DFT results

## H loss from cyclic C(CHCH₃)CHCHCHCH* to cyclic C(CHCH₂)CHCHCHCH* and adsorbed H on Al-terminated Ni₂Al₃(10-11)
rev-vdW-DF2 results
remark: not checked against measurements
energy of reaction with all species adsorbed separately: -0.14 eV

## SiH₃Cl(a) → SiH₃(a) + Cl(a) on Si-terminated t-MoSi₂(112) predosed to a coverage of 6.5 Br atoms/nm², 1.24 nm² cell
RPBE//rev-vdW-DF2 results
remark: not checked against measurements; the surface itself rearranges; the layer rearranges into a higher form than its reference, and a lower one may exist; the layer has a lower arrangement that the search missed
energy of reaction with all species adsorbed separately: 0.96 eV